DFT results

Compound & System & Theory & Result \\
\hline
bare Cu(111) & reaction NMe3 → C3H8N* + H* (by C-H scission; NMe3 = trimethylamine), 0.88 nm² cell & r2SCAN+rVV10 & dTS(C–H) of the bond cleaved in the reaction 2.03 Å; lower bound on the imaginary frequency of the transition state 76 cm^-1; zero-point energy difference between the transition state and the separated reactants -0.15 eV \\
bare Ru(0001) & reaction MeSH → CH3S* + H* (by C-H scission; MeSH = methanethiol), 1.01 nm² cell & r2SCAN+rVV10 & dTS(C–H) of the bond cleaved in the reaction 1.43 Å; lower bound on the imaginary frequency of the transition state 873 cm^-1 \\